## HgZn₂S₃, (11-20) film, ~8 Å thick, indexed on the ordered crystal's axes, outermost S replaced by Te
TASK results
IP: 5.82 eV

## Hg₃ZnSe₄ (space group I4̄2m), (100) surface plane, film 9.0 angstroms in thickness
DFT (PBEsol) results
IP: 5.89 eV

## BeHg₄Te₅, (010) film, ca. 9 Å thick, in the ordered crystal's own setting
WC results
IP: 4.92 eV

## Cd3HgTe4 (space group P3m1), (11-20) surface, 11.5 Å film
DFT (LDA) results
IP: 5.43 eV

## SrSbS₂I (space group P2₁/m), (010) surface plane, film 13.1 angstroms in thickness
DFT (r2SCAN) results
IP: 5.18 eV

## Cd₃Zn₂Se₂Te₃ (space group Imm2), (100) surface plane, film 6.5 angstroms in thickness
r2SCAN+rVV10 results
IP: 5.41 eV

## MgV2O2F8, neutral V vacancy in a sheet, 26-atom cell
HSE03 results
remark: doubtful
IP: 10.05 eV

## W₂RuSe₄ (space group P1̄), (010) surface plane, film 13.2 angstroms in thickness
DFT (r2SCAN) results
IP: 5.04 eV

## MgCd₂Se₃ (space group P3̄m1), (112̄0) surface plane, film 7.9 angstroms in thickness
hybrid DFT (HSE06) results
IP: 5.60 eV

## BaCaPb (space group P4/nmm), (100) surface, 10.5 Å film
hybrid DFT (HSE06) results
IP: 2.67 eV

## chalcopyrite InGaSb₂, (110) surface plane, film 11.2 angstroms in thickness
DFT (r2SCAN) results
IP: 4.72 eV

## Rb₄GaI₅ (space group I4), (110) surface plane, film 15.9 angstroms in thickness
DFT (r2SCAN) results
IP: 4.73 eV

## Sc₃InN₄ (space group Pmmn), (100) surface plane, film 8.0 angstroms in thickness
HSE12 results
IP: 4.11 eV

## beta-NaN₃, (101̄0) surface plane, film 8.4 angstroms in thickness
DFT (PBEsol) results
IP: 4.10 eV

## CoSnF6 (space group R-3), (10-10) surface, 6.0 Å film
DFT (r2SCAN) results
IP: 7.41 eV

## SnGeIn4Te8 (space group C2/m), sheet, 2 layers
HISS results
remark: doubtful: this k-mesh is coarse for a metal
IP: 5.43 eV

## ZrPt₂S₂Se₄ (space group Cm), sheet, 4 ML
r2SCAN+D3(BJ) results
remark: doubtful
IP: 5.82 eV

## BaSbO₂Cl (space group Cmcm), (100) surface plane, film 5.8 angstroms in thickness
DFT (PBEsol) results
IP: 6.13 eV

## ScOCl (space group Pmmn), sheet, 1 ML
SG4 results
IP: 8.16 eV

## MgS₂ (space group Pa3̄), (001) surface plane, film 6.1 angstroms in thickness
hybrid DFT (HSE06) results
IP: 6.27 eV

## Hf₂SnS₆ (space group P3̄1m), sheet, 1 ML
HSE12s results
IP: 7.36 eV

## TlIn₄I₅ (space group Immm), (100) surface plane, film 9.6 angstroms in thickness
hybrid DFT (HSE06) results
IP: 5.34 eV

## LuVO4, (001) film, about 8 Å thick (on the ordered crystal's own axes), with S for the outermost O
HLE16 results
IP: 8.19 eV

## WTe₂, Se_Te in a sheet, 12.5% Se substitution
DFT (LDA) results
remark: doubtful
IP: 5.08 eV